Calculated properties

compound & symmetry & theory & result \\
\hline
CSi & P3, No. 143 & DFT (r2SCAN) & total magnetic moment per atom 0.00 μ_B/atom \\
Ba2Cu3Ag14 & R-3m & DFT (r2SCAN) & bulk modulus B$_0$ 78 GPa \\
C$_3$N$_6$Sc$_2$ & R$\bar{3}$c, No. 167 & hybrid DFT (HSE06) & calculated band-gap energy 4.71 eV \\
I$_{12}$NaRuSc$_6$ & R$\bar{3}$, No. 148 & r²SCAN+rVV10 & formation enthalpy -1.29 eV/atom \\